{"formula": "chromium dinitride", "sg": "P6_3/mmc, hexagonal", "case": "(10-12) face, CrN2-terminated, with CrN2 beneath, from the bulk band edges", "xc": "r2SCAN", "E_vac − E_CBM [eV]": 3.87}
{"formula": "ZnIrCoNb", "sg": "F-43m, cubic", "case": "(111) face, Zn-terminated, with Ir beneath and, on the other side, Co-terminated, with Nb beneath", "xc": "r2SCAN", "average surface energy [J/m2]": 2.51, "mean direction-averaged surface stress (tensile positive) [N/m]": 0.3}
{"formula": "GdO2", "sg": "C2/m, monoclinic", "case": "(11-1) face, O-terminated, with O and Gd beneath", "xc": "r2SCAN", "position of filled surface states above the valence band edge [eV]": 0.29, "mean in-plane tensile surface stress [N/m]": 2.1}
{"formula": "titanite-type TaAlCaO5", "case": "titanium substituting for tantalum (Ti_{Ta})", "xc": "r²SCAN with HSE06 band edges", "remark": "further charges may be stable", "ZPL energy for electron capture by the 0 charge state [eV]": 4.43, "reorganisation energy λ for electron capture by a centre of charge 0 [eV]": 1.44, "average phonon energy for electron capture in charge state 0 [meV]": 60, "lower limit on the Huang–Rhys factor for electron capture by a center of charge 0": 24.1, "classical CC-diagram barrier to nonradiative electron trapping by a defect of charge 0 [eV]": 1.55, "free-to-bound emission peak (radiative electron capture, initial q = 0) [eV]": 2.99}
{"formula": "CoY3Si3", "sg": "C2/m, monoclinic", "case": "(001) face, YSi-terminated, with YSi beneath", "xc": "r2SCAN", "work function [eV]": 2.98}
{"formula": "Sr2CaWO6", "sg": "P21/c", "case": "Ni on W's site", "xc": "r²SCAN with HSE06 band edges", "remark": "further charges may be stable", "300 K emission peak width (FWHM) for capture of a CBM electron by the -1 charge state [eV]": 0.58}
{"formula": "Na2CaZrSi2O7F2", "sg": "P21/c", "case": "Al on Si's site, site 4e at 0.35 0.62 0.83", "xc": "HSE06", "remark": "further charges may be stable", "charge-state transition level (0/−1) referenced to the VBM [eV]": 0.85, "charge-state transition level (0/−1) under the CBM [eV]": 5.88}
{"formula": "HgCu2SiTeS3", "sg": "Cm, monoclinic", "case": "copper vacancy (V_{Cu}), in the growth environment that most promotes this defect", "xc": "r²SCAN with HSE06 band edges", "remark": "further charges may be stable", "charge-state -1 formation energy (EF at the VB maximum) [eV]": 0.89}
{"formula": "Heusler AlPd2Sc", "sg": "Fm-3m, cubic", "case": "(100) face, terminated by 2 Pd, with ScAl beneath", "xc": "r2SCAN", "work function [eV]": 4.65}
{"formula": "CdZnTe2", "sg": "P-4m2", "case": "Te on Cd's site, in the growth that favours it most", "xc": "r²SCAN+rVV10 with HSE06 band edges", "charge-state +2 formation energy (EF at the VB maximum) [eV]": 0.97, "charge-state +1 formation energy (EF at the VB maximum) [eV]": 1.10, "charge-state 0 formation energy (EF at the VB maximum) [eV]": 1.56, "charge-state -1 formation energy (EF at the VB maximum) [eV]": 2.92, "charge-state -2 formation energy (EF at the VB maximum) [eV]": 4.33}
{"formula": "BaWS4", "sg": "P21/c", "case": "(001) surface, ending in S over S and S, from the bulk band edges", "xc": "r²SCAN+rVV10", "E_vac − E_CBM [eV]": 4.47}
{"formula": "rubidium lanthanum tungstate", "sg": "C2/m, monoclinic", "case": "rubidium antisite on the lanthanum site (Rb_{La})", "xc": "r²SCAN with HSE06 band edges", "remark": "further charges may be stable", "charge-state transition level (−1/−2) referenced to the VBM [eV]": 1.13, "charge-state transition level (−1/−2) under the CBM [eV]": 4.06}
{"formula": "ordered Sr0.8Ca0.2Te", "sg": "I4/mmm, tetragonal", "case": "(110) face, Sr4CaTe5-terminated, with Sr4CaTe5 beneath, from the bulk band edges", "xc": "HSE06", "E_vac − E_CBM [eV]": 2.46}
{"formula": "YRu2RhB2", "sg": "Cmmm", "case": "(110) surface, ending in YRu over B", "xc": "r2SCAN", "work function [eV]": 3.95}
{"formula": "Hg2AgBS4", "sg": "Pmn2_1, orthorhombic", "case": "mercury antisite on the silver site (Hg_{Ag}), in the growth environment that most promotes this defect", "xc": "r²SCAN with HSE06 band edges", "charge-state +1 formation energy (EF at the VB maximum) [eV]": -0.74, "charge-state -1 formation energy (EF at the VB maximum) [eV]": 2.26}
{"formula": "post-titanite CaGe2O5", "case": "calcium antisite on the germanium site (Ca_{Ge}), Wyckoff position 4h (0.11, 0.65, 0.5)", "xc": "r²SCAN with HSE06 band edges", "remark": "further charges may be stable", "300 K emission peak width (FWHM) for capture of a CBM electron by the -1 charge state [eV]": 0.73}
{"formula": "Mg2SrAs2", "sg": "P-3m1, trigonal", "xc": "r²SCAN+rVV10", "closest Mg–As contact distance [Å]": 2.67, "closest Sr–As contact distance [Å]": 3.19}
{"formula": "diamond cubic Si", "sg": "Fd-3m", "case": "Sn on Si's site next to interstitial F", "xc": "HSE06", "remark": "shallow levels aren't counted", "highest stable charge state q_max [e]": 1, "minimum stable charge [e]": -1}
{"formula": "Ca5Si4", "sg": "C2/m", "case": "(001) surface, ending in Ca over CaSi and, on the other side, ending in CaSi over CaSi and CaSi", "xc": "r2SCAN", "average surface energy [J/m2]": 0.78, "mean direction-averaged surface stress (tensile positive) [N/m]": 1.6}
{"formula": "praseodymium oxybromide", "sg": "P4/nmm, tetragonal", "case": "electron trapped by its own lattice distortion", "xc": "r²SCAN+rVV10", "remark": "no self-trapped carrier was found", "EST [eV]": 0.00}
{"formula": "Sr13Si14O", "sg": "C2/m, monoclinic", "case": "(010) face, Sr13Si14O-terminated, with Sr13Si14O beneath", "xc": "r2SCAN", "mean in-plane tensile surface stress [N/m]": 0.5}
{"formula": "In4CuAg3Te8", "sg": "P-4, tetragonal", "case": "(101) face, AgCu-terminated, with 2 Te and Ag beneath, from the bulk band edges", "xc": "HSE06", "valence band maximum below the vacuum level [eV]": 5.37}
{"formula": "TbNi4Au", "sg": "F-43m", "case": "(110) surface, ending in TbNi2Au over 2 Ni", "xc": "r2SCAN", "work function [eV]": 3.68}
{"formula": "AlAuTe2", "sg": "P4_2/m, tetragonal", "case": "gold vacancy (V_{Au}), in the growth environment that most promotes this defect", "xc": "r²SCAN+rVV10 with HSE06 band edges", "charge-state +1 formation energy (EF at the VB maximum) [eV]": -0.03, "charge-state 0 formation energy (EF at the VB maximum) [eV]": 0.66, "charge-state -1 formation energy (EF at the VB maximum) [eV]": 1.59}
{"formula": "ReAu2Cl8", "sg": "P-1, triclinic", "xc": "r²SCAN+rVV10", "E_exf per unit area [meV Å⁻²]": 14.5, "per-atom exfoliation energy [meV atom⁻¹]": 74, "monolayer density of states at the Fermi level [per eV per atom]": 0.41, "work function W of the 2D sheet [eV]": 6.36, "single-layer total magnetization [μB per formula unit]": 1.35}
{"formula": "Sn3Zr5N", "sg": "P6_3/mcm, hexagonal", "case": "(0001) face, terminated by a half layer of Zr2N, with Zr3Sn3 beneath", "xc": "r2SCAN", "E_surf [J/m2]": 1.55}
{"formula": "Zr2Ni2GaBi", "sg": "I-42d", "case": "(001) surface, ending in half a plane of Ni over Zr", "xc": "r2SCAN", "E_surf [J/m2]": 1.91}
{"formula": "germanium(IV) nitride", "sg": "I-43d, cubic", "case": "(110) face, terminated by a half layer of Ge, with Ge and N beneath", "xc": "r2SCAN", "E_surf [J/m2]": 1.96}
{"formula": "ZrNBr", "sg": "R-3m", "case": "V on Zr's site", "xc": "HSE06", "charge-state transition level (+1/0) referenced to the VBM [eV]": 1.23, "charge-state transition level (+1/0) under the CBM [eV]": 1.13, "charge-state transition level (0/−1) referenced to the VBM [eV]": 1.36, "charge-state transition level (0/−1) under the CBM [eV]": 1.00}
{"formula": "Al4SiO8", "sg": "C2/m, monoclinic", "case": "(20-1) face, O-terminated, with Al beneath, from the bulk band edges", "xc": "HSE06", "valence band maximum below the vacuum level [eV]": 10.36}
{"formula": "Ba2LaTaO6", "sg": "C2/m", "case": "Ta vacancy", "xc": "DD-RSH-CAM", "charge-state transition level (−3/−5) referenced to the VBM [eV]": 3.19, "charge-state transition level (−3/−5) under the CBM [eV]": 3.12}
{"formula": "RuGd3O7", "sg": "Cmcm, orthorhombic", "case": "(001) face, terminated by a half layer of O, with a half layer of GdRu, a half layer of O and Gd2O3 beneath", "xc": "r2SCAN", "site-projected magnetic moment of the outermost Gd atoms [μ_B]": 6.82, "site-projected magnetic moment of the outermost Ru atoms [μ_B]": 1.44}